Computed values

formula, space group, system, theory, remark, result
SiO2 in the α-cristobalite phase with 4.9 F atoms per nm² on its (101) facet, -, "recoil ejection of O from the surface, kick 50° from the outward normal at a random open azimuth to the O atom, which has 2 O-Si bonds to the surface and lies 1.42 Å below the highest atom, 1.63 nm² cell at 0 K, one trajectory after a recoil of 14.05 eV", r2SCAN molecular dynamics, -, displacement of O along the outward surface normal after 6.75 fs 0.54 Å; displacement of O along the outward surface normal after 14.6 fs 1.04 Å; displacement of O along the outward surface normal after 27.37 fs 1.54 Å; displacement of O along the outward surface normal after 48.18 fs 2.02 Å; displacement of O along the outward surface normal after 79.83 fs 2.51 Å; displacement of O along the outward surface normal after 109.83 fs 3.01 Å
Si(100)-(2×1) with the dangling bond of every dimer atom saturated by one H, -, "Cl atom (in ClOS; bonded to S) of reacted SOCl2 (split into ClOS (on Si) and Cl (on Si)), at a coverage of 0.85/nm²", PBEsol ΔSCF on r2SCAN+rVV10 geometries, "not checked against measurements; other products may be lower; less sure, as electrons probably drifted into a level that the hole pulls down", chemical shift ΔEb of the chlorine 2p3/2 binding energy relative to chlorine bonded to sulfur in SOCl2 vapour -2.03 eV
hexagonal La2O3, P-3m1, "Sb on La's site, charge 0, atom: O with 5 La at 2.43 to 2.83 Å, 3.1 Å from the defect", HSE06 ΔSCF on r2SCAN geometries, such values missed their lab check, O 1s binding energy shift with respect to the corresponding site in the pristine bulk -0.24 eV; ΔEB(O 1s) relative to the perfect-crystal O site average -0.51 eV
"initially bare Ru(0001), after adsorbing 15.9 S per nm²", -, "reaction S(g) → S(surface), 0.76 nm² cell", r2SCAN+rVV10, "this method missed its lab check; a rebuilt layer, which a real surface needn't reach", mean energy change of the reaction on going from zero to this coverage -4.50 eV
gas-phase reaction HfI4 + SiH(OSiH3)3 → Hf(Si(OSiH3)3)I3 + HI, -, second reactant: a molecular model of a hydride; surface modeled: silica, transition-state theory with Eckart tunneling on ωB97M-V//ωB97X-D3(BJ), "not checked against measurements; another of the model's groups binds in the highest saddle, which may lie too low", log10 of the per-collision reaction probability at 100 °C in the high-pressure limit -31.0; log10 of the per-collision reaction probability at 200 °C in the high-pressure limit -25.7; log10 of the per-collision reaction probability at 300 °C in the high-pressure limit -22.2; log10 of the per-collision reaction probability at 400 °C in the high-pressure limit -19.7
Cu(111) (clean surface), -, "ordered monolayer of the phosphonic acid C10H6F17O3P (R-PO(OH)2 → RPO3H* + ½ H2, R = 1H,1H,2H,2H-perfluorodecyl), 1-molecule cell, 3.04 molecules/nm²", optB88-vdW on rev-vdW-DF2 geometries, this kind of calculation missed its lab check; such changes were mostly too negative; noisy by about 0.05 eV, overlayer-induced change in work function ΔW 0.22 eV
a parallel bilayer of WSi2N4 in AbBcBbA BcCaCcB stacking, -, "sites lettered from the bottom, anions in capitals, in an applied vertical field D/ε0, positive upward, atoms held fixed", rev-vdW-DF2, not checked against measurements, clamped-ion out-of-plane polarizability per unit area over ε_0 (derivative of the potential step with respect to the field) 15.60 Å
"hydroxylated monoclinic HfO2(-111), with 2.3 terminal OH and 2.3 bridging OH per nm²", -, "reaction O-H* + GaEt3 → O-GaEt2* + C2H6 (first ligand exchange), 1.31 nm² cell", r2SCAN+rVV10, this method missed its lab check on barriers; a higher saddle may lie on the way; other bonds change too, activation energy from the adsorbed state 0.78 eV; ETS − E(separated reactants) -0.84 eV; reverse reaction barrier relative to the adsorbed product state 0.90 eV
gas-phase dissociative ionization e⁻ + InH2(NEt2) → InH2 + NEt2⁺ (rearranged) + 2 e⁻, -, -, r2SCAN-D4//ωB97X-D3(BJ), not checked against measurements, 0 K thermochemical threshold energy 7.67 eV
amorphous phase of InGaZnO4 (3 K/ps quench), -, "Ga atom (bonded to 4 O; 2.44 Å from the defect) at an O vacancy holding two H (charge 0; as two H on metals; the missing O was bonded to 3 Ga; nearest metals Ga at 1.6 Å, Ga at 2.1 Å, Ga at 2.8 Å, Ga at 2.9 Å and Zn at 3.3 Å)", HSE06 on r2SCAN geometries, such values missed their lab check; a learned potential made the glass; includes a lasting rearrangement of the glass, nuclear quadrupole coupling constant C_Q of ⁷¹Ga 24.3 MHz
ε-HfH2, "I4/mmm, #139", -, r2SCAN+rVV10//rev-vdW-DF2, not checked against measurements, "harmonic-phonon reaction enthalpy for formation from solid Hf and H2 gas (298 K, 1 bar) -0.529 eV/atom"
gas-phase reaction Rh(C5Me5)(CO)2 → Rh(CO)2 + C5Me5, -, -, r2SCAN-D4//PBE0-D3(BJ), not checked against measurements, bond dissociation enthalpy at 298 K 350.3 kJ mol⁻¹
monoclinic polymorph of ZrO2 (space group P21/c), -, "-2% biaxial strain relative to the polar phase's (011) plane, lowest-energy orientation for this phase", LDA, not checked against measurements, shortest pseudocubic lattice parameter 5.109 Å; intermediate pseudo-cubic cell parameter 5.115 Å; pseudocubic long-axis length 5.348 Å
OH-terminated amorphous TiO2 (4.1 OH nm⁻²), -, "reaction O-[C5H13O2Si]* + HfCl4 → O-HfCl3* + [C5H13O2Si]Cl* at a full inhibitor layer of trimethoxy(propyl)silane (bound by Si(nPr)(OMe)3 + H* → SiC5H13O2* + CH4O; 2.0 per nm²), A = 1.46 nm², P = 10 Pa", transition-state theory on HSE06-D3(BJ)//r2SCAN+rVV10, "not checked against measurements; from a constrained structure, not a true saddle; one patch of a glass that a learned potential made; the top may be a constrained point on the way into the layer; with estimated vibrations", "log k (base 10, k in s⁻¹) for the surface reaction from the adsorbed state at 250 °C 5.4"
Mo(NH)F4* dissociation to Mo(NH)F3* and F* on the Mo/N termination of β-Mo2N(001), -, -, r2SCAN+rVV10//rev-vdW-DF2, the same calculation in rev-vdW-DF2 missed its lab check, activation energy from the adsorbed reactant 0.70 eV
bare Rh(111), -, "N atom (in N2; bonded to N) of reacted N2O (split into N2 (on Rh) and O (on Rh)), coverage 1.01 per nm²", r2SCAN+rVV10, other products may be lower, d_N-N 1.11 Å; perpendicular height above the outermost heavy atom of the adsorbate-free substrate 3.2 Å
ML ZrSe2/ML In2S3 vdW heterostructure (In2S3 in the polar α-In2Se3 phase), -, "1×1/1×1 interface, polar sheet strained to commensurability, its P toward ZrSe2, contact on its CN = 4 side", optB86b-vdW, not checked against measurements, Ev(ZrSe2) − Ev(polar layer) -0.209 eV; ZrSe2 VBM vs. vacuum below the polar layer -7.179 eV; EC of ZrSe2 relative to E_vac on the polar-layer side of the stack -6.784 eV
Ti(NMe2)4 adsorbed on bare RuAl(110), -, "molecular adsorption, coverage 1.00 nm⁻²", r2SCAN+rVV10, -, surface distortion energy 0.47 eV; ΔE_def of the adsorbate 1.60 eV; E_int between the deformed adsorbate and surface -4.92 eV; dispersion component of the adsorption energy from the nonlocal correlation functional -1.18 eV
bixbyite In2O3, -, "nearest-neighbor N_O–Ge_In pair, charge +1, spin 1/2, on the In site with 6 O at a mean 2.18 Å, about C1 symmetry, nucleus: In with 6 O at 2.12 to 2.29 Å, 4.06 Å from the atom with the most spin", DD-PBE0 on HSE06 geometries, this charge is never the stable one; the isotropic part lacks core polarization, A_iso(¹¹⁵In) -11.5 MHz; axial hyperfine parameter b for indium-115 (with A∥ = a + 2b) 0.19 MHz
pre-reaction complex of the gas-phase reaction WCl5 + HOSiH2OSiH2OH → W(OSiH2OSiH2OH)Cl4 + HCl, -, doublet; second reactant: a molecular model of a pair of neighbouring silanols; surface modeled: silica, ωB97M-V//ωB97X-D3(BJ), not checked against measurements; strong spin-orbit coupling is left out, relative enthalpy ΔH at 298 K (isolated reactants taken as zero) -85.9 kJ mol⁻¹
bare W(110), -, "reaction Ta(NMe2)5 → Ta(NMe2)4* + NMe2* (Ta(NMe2)5 = pentakis(dimethylamido)tantalum) at a full inhibitor layer of butanethiol (bound by BuSH → C4H9* + S* + ½ H2; 2.7 per nm²), 1.48 nm² cell", r2SCAN+rVV10, "not checked against measurements; an unconfirmed saddle; the inhibitors move aside, over an unknown barrier", "energy of the transition state with respect to the separated reactants 1.22 eV; activation barrier from the adsorbed state 2.18 eV; increase in TS energy caused by the inhibitor, relative to the uninhibited surface, each at its best site 3.77 eV"
As vacancy near where Al2O3 meets the cation-terminated (001) face of In0.5Ga0.5As, -, "at a depth of 4.8 Å in In0.5Ga0.5As from interface 2 with Al2O3, bottom In0.5Ga0.5As(001) face with cation termination, site with bonds to 2 Ga and 2 In", TASK, one site in one model; the same calculation in HSE06 missed its lab check, "Et − Ev (+1/-1), In0.5Ga0.5As 0.43 eV"
SrAs3, "C2/m, #12", "r²SCAN geometry, cell setting with c < b < a", r2SCAN with spin–orbit coupling + Boltzmann transport with a constant relaxation time, "the same calculation in r2SCAN missed its lab check on Hall coefficients for a constant mean free path; without dispersion, so weakly bound layers or chains may lie too far apart; its Fermi surface is small, so slight doping could change this greatly; the mean Hall coefficient's sign depends on the scattering that is assumed; so anisotropic that a polycrystal's value can lie far from the mean", orientationally averaged weak-field ordinary Hall coefficient at 295 K 49.2 ×10⁻¹⁰ m³/C
electron-impact cracking of SiOF gas to SiF⁺ + O + 2e⁻, -, -, PBE0-D3(BJ)//ωB97X-D3(BJ), not checked against measurements, 0 K thermochemical threshold energy 13.07 eV